1. Ir(cod)Cp adsorbed on Ir(211) precovered with 5.5 H per nm², 1.82 nm² cell, cod: 1,5-cyclooctadiene: rev-vdW-DF2 net adsorbate charge (Bader partitioning of the electron density) 0.27 e, Δφ on adsorption -1.24 eV, highest harmonic vibrational frequency of the adsorbate 3106 cm⁻¹
2. 4H-SiC (P63mc), Si on C's site next to interstitial O, in its lowest form at each charge: HSE06 (remark: not checked against measurements) relaxation volume in charge state -2 with the Fermi level at the valence band maximum 24.2 Å³, relaxation volume ΔV_rel of the -2 charge state, Fermi energy at the conduction band edge 23.5 Å³, dΔE_f/dε for (001) in-plane biaxial strain (positive in tension), q = -2, εF = 0 at the VBM -512 meV/%, dE_f/dε for uniaxial stress ∥ [100] (ε > 0 in tension, q = -2, EF = E_VBM, min. over orientations) -206 meV/%, maximum strain derivative of the defect formation energy over orientations, uniaxial tension along [100], charge state -2, Fermi level at the VBM -201 meV/%
3. reaction Ni(iPr-amd)2* → Ni(iPr-amd)* + iPr-amd* on Al/Ni-terminated NiAl(110) precovered with 12.2 Al per nm², 1.64 nm² cell, iPr-amd: N,N'-diisopropylacetamidinate: rev-vdW-DF2 (remark: the saddle has no imaginary mode on a rigid slab; the surface itself rearranges) d(Ni–N) at the transition state for the bond being cleaved 3.34 Å, q_Bader(ads) at the TS -3.07 e, zero-point vibrational energy correction to the forward reaction barrier -0.01 eV
4. Mg atom occupying an Ru site in amorphous Ru50Zr50, averaged over sites: PBEsol on r2SCAN geometries (remark: not checked against measurements; a learned potential made the glass; some hops differ from the host atom's; sites were chosen for an easy hop of the host's atom) dopant–vacancy pair binding energy, adjacent Ru vacancy, positive if attractive -0.13 eV
5. amorphous GaZnO_x (Ga/Zn = 1/5), Zn atom (bonded to 4 O; 3.40 Å from the defect) at interstitial H (charge -1; as a hydroxyl; nearest metals Zn at 2.5 Å, Zn at 2.5 Å, Zn at 3.3 Å, Zn at 3.4 Å and Zn at 3.6 Å): r²SCAN (remark: such values missed their lab check; a learned potential made the glass; it may ionize in a larger cell; metals trap two of the electrons, and in HSE06 such forms are almost never as stable as charge +1) nuclear quadrupole coupling constant C_Q of ⁶⁷Zn 26.5 MHz, quadrupole asymmetry parameter η 0.43
6. diffusion of the pair of substitutional Cl and a vacancy on Si sites along the (112)[1-10] symmetric tilt grain boundary in C11b MoSi2: PBEsol (remark: not checked against measurements) E_segr vs the same defect in bulk MoSi2 (<0 = bound) -2.49 eV
7. tungsten replacing aluminum at a Σ9 (221)/[1-10] symmetrical tilt grain boundary in RuAl with the CsCl structure, solute coverage 3.75 atoms/nm²: PBEsol + Landauer transport (remark: the same calculation in r2SCAN missed its lab check on pure metals' clean boundaries; the solute hardly binds there; the solute's site lies off the boundary plane; may not be converged) additional specific resistance due to the solute 0.447 fΩ m², areal resistance 1.27 fΩ m², mean electron reflectance 63.6 %, ballistic Landauer conductance per unit area 0.5021 ×10¹⁵ S/m²
8. ZnF2(110), reaction Zn(tfac)* + F* → Zn vacancy + ZnF(tfac)(g) (tfac = trifluoroacetylacetonate) at a top Zn atom (originally bonded to 5 F), 1.65 nm² cell: r2SCAN+rVV10 (remark: not checked against measurements) desorption energy of the etching product 3.95 eV
9. Y-doped monoclinic ZrO2 (P21/c) with Y on 12.5% of cation sites and charge-compensating vacancies on 3.12% of O sites, -2% biaxial strain relative to the polar phase's (001) plane, lowest-energy orientation for this phase, one Zr28Y4O62 SQS cell: LDA (remark: not checked against measurements) shortest lattice parameter of the pseudocubic cell 4.955 Å, median of the three pseudocubic lattice parameters 5.115 Å, max(apc, bpc, cpc) 5.361 Å
10. amorphous phase of In-Ga-Zn-O with 3:1:2 cation stoichiometry, random O atom, defectless: LAK with a full core hole on r2SCAN geometries (remark: such values missed their lab check; a learned potential made the glass) mean O K-edge absorption onset over 56 sites (cross-section threshold 0.25 Mb, 1 eV broadening, calibrated to the measured ZnO peak) 531.76 eV, 56-site minimum of the O K-shell photoabsorption threshold Eth (0.25 Mb crossing, 1 eV smearing, calibrated to the experimental ZnO peak position) 530.82 eV, 56-site maximum of the O K-shell photoabsorption threshold Eth (0.25 Mb crossing, 1 eV smearing, calibrated to the experimental ZnO peak position) 532.84 eV, 1σ dispersion in the onset position of the oxygen K absorption edge over 56 sites 0.45 eV, O K-edge XANES onset at 0.25 Mb (mean of the 3 sites with 2 In and 1 Ga nearest neighbours, broadened by 1 eV, energy scale aligned to the measured ZnO peak) 531.71 eV, O K-edge XAS onset energy averaged over the 4 sites coordinated by 2 In, 1 Ga and 1 Zn (at a cross section of 0.25 Mb, broadened by 1 eV, aligned to the experimental ZnO peak) 532.05 eV
11. α-cristobalite SiO2(101) with 4.9 single silanols per nm², N atom (in CuH3N2; bonded to H, N and Cu) of the adsorbed product of the step O-Cu(hfac)* + N2H4 → O-Cu(NHNH2)* + Hhfac (earlier: Cu(hfac)2 binds at O-H and loses hfac as Hhfac), coverage 0.61 per nm²: PBEsol ΔSCF on r2SCAN+rVV10 geometries (remark: not checked against measurements; the product may have lower forms; less sure, as electrons probably drifted into a level that the hole pulls down; about the mean of a spin-split line) chemical shift ΔEb of the nitrogen 1s binding energy relative to nitrogen bonded to 2 hydrogen atoms and to nitrogen in N2H4 vapour -0.02 eV
12. amorphous La2Hf2O7, one H2O molecule: rev-vdW-DF2 on r2SCAN+rVV10 geometries (remark: not checked against measurements; a learned potential made the glass; for the intact gas, which may also react with the glass; in some cells a lower site may be missing, or the energy may include a settling of the glass) ΔE_sol (free gas → lowest-energy site, negative if exothermic, median over 2 cells) -0.58 eV
13. Ru_i in amorphous TiSi2O6, q = +2, mean over supercells: PBEsol on r2SCAN geometries (remark: not checked against measurements; a learned potential made the glass) activation barrier for moving 10 Å from the ground-state site 2.26 eV
14. amorphous SiBCN with 8% H (modelled as Si28B24N54C8H10), reaction B-C + HBr → B-Br + H-C of one molecule with one B-C bond, at one 1.63 Å bond picked for a low transition state, with the attacked B bonded to 2 N and 1 C, and the leaving C to 3 B and 1 Si at angles of 99°, 117° and 120° to the bond, in the product: r2SCAN+rVV10 (remark: the glass is a bond-switching model; the molecule splits at another bond first) Bader atomic charge Q of the attacked boron centre 2.13 e, net atomic charge of the leaving C from Bader analysis -2.04 e, Bader charge of the molecule-derived Br -0.62 e, QTAIM charge of the transferred H atom -0.02 e
15. gas-phase ligand transfer Ru(CH2CHCH2)2(1,5-cod) + Al(CH3)3 → Ru(CH2CHCH2)(CH3)(1,5-cod) + Al(CH2CHCH2)(CH3)2, cod: 1,5-cyclooctadiene: r2SCAN-D4//ωB97X-D3(BJ) (remark: not checked against measurements) molar reaction enthalpy ΔrH at T = 298 K 116.7 kJ/mol
16. diamond-cubic germanium, complex of a substitutional In impurity and a substitutional In impurity, spin magnetic moments of 1 and 0 μB in charge states -1 and -2, respectively: HISS (remark: the pair isn't bound at some charges; such values missed their lab check) spectral width of the emission at T = 0 K (h⁺ capture, initial q = -2) 0.12 eV
17. La_i in amorphous Ta75Si25, seeded in the largest open-volume sites and relaxed, site-averaged: r²SCAN (remark: a learned potential made the glass) Bader charge of La at its equilibrium site 0.79 e, atomic volume of La at its relaxed site from Bader analysis 19.9 Å³, magnetic moment of La at rest (not at a saddle point) 0 Bohr magnetons, nearest-neighbour distance from La at its equilibrium position 2.77 Å
18. NiF(H2O)5²⁺ (aq), octahedral, spin multiplicity 2: ωB97M-V/SMD//B3LYP-D4 with 12 explicit outer waters (remark: a species may have a lower form) total IAO charge on the outer water molecules 0.76 e
19. amorphous In-Ga-Zn oxide (In:Ga:Zn = 1:2:1), Ga atom (bonded to 4 O; 2.97 Å from the defect) at an O vacancy (charge 0; the missing O was bonded to 2 Ga and 1 Zn; nearest metals Ga at 1.6 Å, Ga at 1.9 Å, Zn at 2.6 Å, Ga at 3.0 Å and Ga at 3.1 Å): HSE06 on r2SCAN geometries (remark: such values missed their lab check; a learned potential made the glass; the sign means little, as η is near 1) ⁷¹Ga quadrupolar coupling constant C_Q 9.6 MHz
20. SnS-structured monolayer GeTe, with the off-centring along the diagonal, lattice relaxed independently: PBEsol (remark: not checked against measurements; the gap closes, so it's sensitive to the k-mesh) total-energy difference E − E(polar) 2.66 meV per 4-atom cell
21. MgZnO2 (Pmc21) with Nb on 6.25% of the Mg sites (1.3×10²¹ cm⁻³), ordered alloy, periodic array of neutral dopants, at the undoped r2SCAN lattice, no spin-orbit coupling: LAK on r2SCAN geometries (remark: not checked against measurements) impurity potential seen by electrons 1.26 eV from EC at a crystal momentum transfer of 0.74 Å⁻¹ (rms matrix element × V_cell) 47 eV Å³
22. diamond cubic silicon, complex of a substitutional Ge impurity and a substitutional Te impurity, spin magnetic moments of 1 and 0 μB in charge states +1 and 0, respectively: DD-r2SCAN (remark: depends on the cell's size) (+1/0) thermodynamic transition level above the valence band edge 0.98 eV, (+1/0) thermodynamic transition level below the conduction band edge 0.17 eV
23. O vacancy close to an interface in the HfO2:La/SiO2/Si(001) stack, 4.8 Å into the amorphous HfO2 from interface 2, the first interface of SiO2 with HfO2, total charge 0, reaction: the O vacancy + H2 → 2 H on its cations: r2SCAN+rVV10 (remark: one path at one site in one model; the reactants have a lower arrangement; not checked against measurements) Ea,fwd 0.20 eV, reaction energy, ΔE -2.05 eV
24. zinc-blende GaAs (F-43m), N on As's site next to interstitial H, net spin 0 μB at charge +1 and 1 μB at charge 0: r²SCAN (remark: this method missed its lab check) (+1/0) thermodynamic transition level above the valence band edge 0.72 eV, (+1/0) thermodynamic transition level below the conduction band edge 0.23 eV